According to r2SCAN, B on Si's site next to C on N's site in β-Si3N4 [P63/m] (charge +2, C1 symmetry, atom: the defect's C, with 1 N and 2 Si as neighbours) has an on-site force constant (stiffest axis, with all other atoms held) of 46.3 eV/Å², an on-site force constant (middle axis, with all other atoms held) of 31.7 eV/Å² and an on-site force constant (softest axis, with all other atoms held) of 13.7 eV/Å².
At the r2SCAN level, In incorporated on the Ga sublattice next to an interstitial H atom (In_{Ga}–H_{i}) in GaN (charge -1, Cs symmetry, atom: the defect's H, with 2 Ga and 1 In as neighbours) shows an on-site force constant (stiffest axis, with all other atoms held) of 8.23 eV/Å², an on-site force constant (middle axis, with all other atoms held) of 6.72 eV/Å², an on-site force constant (softest axis, with all other atoms held) of 5.10 eV/Å² and a harmonic zero-point energy with H less that with D of 72 meV.
At the r2SCAN level, Cl incorporated on the C sublattice next to antisite Si on the C sublattice (ClC–SiC) in 4H-SiC (4H polytype, charge +1, Cs symmetry, atom: the defect's Si, with 4 Si as neighbours) (remark: the structure may be metastable in r2SCAN) shows an on-site force constant (stiffest axis, with all other atoms held) of 31.5 eV/Å², an on-site force constant (middle axis, with all other atoms held) of 29.2 eV/Å² and an on-site force constant (softest axis, with all other atoms held) of 23.4 eV/Å².
At the r2SCAN level, Ag on a lattice site next to an interstitial H atom (Ag_{Si}–H_{i}) in Si (charge -1, Cs symmetry, atom: the defect's H, with 1 Si and 1 Ag as neighbours) shows an on-site force constant (stiffest axis, with all other atoms held) of 11.2 eV/Å², an on-site force constant (middle axis, with all other atoms held) of 5.26 eV/Å², an on-site force constant (softest axis, with all other atoms held) of 0.37 eV/Å² and a harmonic zero-point energy with H less that with D of 58 meV.
According to r2SCAN, P incorporated on the O sublattice (PO) in InGaZnO4 [P2/m] (Ga and Zn ordered in rows, charge +1, C1 but nearly Cs symmetry, atom: the defect's P, with 1 O, 1 Zn and 2 Ga as neighbours) (remark: the structure may be metastable in r2SCAN) has an on-site force constant (stiffest axis, with all other atoms held) of 26.4 eV/Å², an on-site force constant (middle axis, with all other atoms held) of 22.1 eV/Å² and an on-site force constant (softest axis, with all other atoms held) of 16.4 eV/Å².
According to r2SCAN, N on O's site next to O on N's site in Si2N2O [Cmc21] (charge -2, C1 symmetry, atom: the defect's O, with 2 Si as neighbours) (remark: the structure may be metastable in r2SCAN) has an on-site force constant (stiffest axis, with all other atoms held) of 20.8 eV/Å², an on-site force constant (middle axis, with all other atoms held) of 14.6 eV/Å² and an on-site force constant (softest axis, with all other atoms held) of 10.2 eV/Å².
According to r2SCAN, C incorporated on the O sublattice (CO) in quartz (SiO2) [P3_221] (charge 0, C1 symmetry, atom: the defect's C, with 2 Si as neighbours) has an on-site force constant (stiffest axis, with all other atoms held) of 44.1 eV/Å², an on-site force constant (middle axis, with all other atoms held) of 9.11 eV/Å² and an on-site force constant (softest axis, with all other atoms held) of 4.49 eV/Å².
According to r2SCAN, an interstitial H atom next to a N interstitial (H_{i}–N_{i}) in AlN (charge -2, Cs symmetry, atom: the defect's N, with 1 N and 3 Al as neighbours) has an on-site force constant (stiffest axis, with all other atoms held) of 37.2 eV/Å², an on-site force constant (middle axis, with all other atoms held) of 18.0 eV/Å² and an on-site force constant (softest axis, with all other atoms held) of 16.2 eV/Å².
According to r2SCAN, N on O's site next to interstitial H in cubic Sc2O3 [Ia-3] (charge 0, C1 symmetry, atom: the defect's H, with 1 N and 3 Sc as neighbours) has an on-site force constant (stiffest axis, with all other atoms held) of 38.2 eV/Å², an on-site force constant (middle axis, with all other atoms held) of 3.11 eV/Å², an on-site force constant (softest axis, with all other atoms held) of 1.63 eV/Å² and a harmonic zero-point energy with H less that with D of 85 meV.
At the r2SCAN level, Mg incorporated on the Hf sublattice next to Si incorporated on the Hf sublattice (MgHf–SiHf) in monoclinic HfO2 [P2_1/c] (charge -2, C1 symmetry, atom: the defect's Si, with 4 O as neighbours) shows an on-site force constant (stiffest axis, with all other atoms held) of 43.2 eV/Å², an on-site force constant (middle axis, with all other atoms held) of 39.5 eV/Å² and an on-site force constant (softest axis, with all other atoms held) of 27.7 eV/Å².
According to r2SCAN, Ti on Hf's site next to interstitial H in HfZrO4 [Pc] (polar orthorhombic phase, Hf and Zr in alternate (001) planes, charge +1, C1 symmetry, atom: the defect's H, with 1 O, 1 Ti and 1 Zr as neighbours) has an on-site force constant (stiffest axis, with all other atoms held) of 46.0 eV/Å², an on-site force constant (middle axis, with all other atoms held) of 2.99 eV/Å², an on-site force constant (softest axis, with all other atoms held) of 2.06 eV/Å² and a harmonic zero-point energy with H less that with D of 91 meV.
According to r2SCAN, C incorporated on the O sublattice next to W incorporated on the In sublattice (CO–WIn) in bixbyite In2O3 (charge +3, C1 symmetry, atom: the defect's C, with 1 O, 1 W and 2 In as neighbours) has an on-site force constant (stiffest axis, with all other atoms held) of 32.2 eV/Å², an on-site force constant (middle axis, with all other atoms held) of 12.8 eV/Å² and an on-site force constant (softest axis, with all other atoms held) of 6.99 eV/Å².
According to r2SCAN, Y incorporated on the Sn sublattice next to an interstitial H atom (Y_{Sn}–H_{i}) in alpha-SnO [P4/nmm] (charge 0, C4v symmetry, atom: the defect's H, with 1 Y as neighbours) has an on-site force constant (stiffest axis, with all other atoms held) of 6.84 eV/Å², an on-site force constant (middle axis, with all other atoms held) of 1.15 eV/Å², an on-site force constant (softest axis, with all other atoms held) of 1.12 eV/Å² and a harmonic zero-point energy with H less that with D of 44 meV.
According to r2SCAN, the O vacancy next to an interstitial H atom (V_{O}–H_{i}) in corundum (Al2O3) (charge -1, C1 symmetry, atom: the defect's H, with 2 Al as neighbours) has an on-site force constant (stiffest axis, with all other atoms held) of 18.2 eV/Å², an on-site force constant (middle axis, with all other atoms held) of 5.46 eV/Å², an on-site force constant (softest axis, with all other atoms held) of 2.90 eV/Å² and a harmonic zero-point energy with H less that with D of 77 meV.
According to r2SCAN, an interstitial H atom next to an interstitial H atom (H_{i}–H_{i}) in Cu2O [Pn-3m] (charge 0, C1 symmetry, atom: the defect's H nearest to Cu, with 2 Cu as neighbours) (remark: the structure may be metastable in r2SCAN; the defect has a further local mode, which wasn't calculated) has an on-site force constant (stiffest axis, with all other atoms held) of 8.22 eV/Å², an on-site force constant (middle axis, with all other atoms held) of 5.72 eV/Å², an on-site force constant (softest axis, with all other atoms held) of 2.27 eV/Å² and a harmonic zero-point energy with H less that with D of 63 meV.
According to r2SCAN, F on O's site next to a vacancy of O in HfSiO4 [I41/amd] (charge -2, Cs symmetry, atom: the defect's F, with 2 Hf, 1 O and 1 Si as neighbours) has an on-site force constant (stiffest axis, with all other atoms held) of 13.5 eV/Å², an on-site force constant (middle axis, with all other atoms held) of 8.38 eV/Å² and an on-site force constant (softest axis, with all other atoms held) of 2.41 eV/Å².